We ran r²SCAN+U on cobalt tantalate (space group P4_2/mnm, No. 136) and found that its bulk modulus is 207 GPa.
When La6CoRu2Au (space group R3, No. 146) is calculated with DFT (r2SCAN), the bulk modulus is 44 GPa.
When CoGaAl (space group Pnma, No. 62) is calculated with DFT (r2SCAN), the bulk modulus is 115 GPa.
When C10H22Cl6Ga2Se2 (space group P-1, No. 2) is calculated with r²SCAN+rVV10, the bulk modulus is 11 GPa.
We ran DFT (r2SCAN) on Hf6PtBi2 (space group P-62m, No. 189) and found that its bulk modulus is 126 GPa.
We ran DFT (r2SCAN) on BaMg2V2O8 (space group I4_1/acd, No. 142) and found that its bulk modulus is 93 GPa.
We ran DFT (r2SCAN) on Pd3Al2 (space group I4/mmm, No. 139) and found that its bulk modulus is 169 GPa.
When spinel Y2CdSe4 (space group Fd-3m, No. 227) is calculated with r²SCAN+rVV10, the bulk modulus is 60 GPa.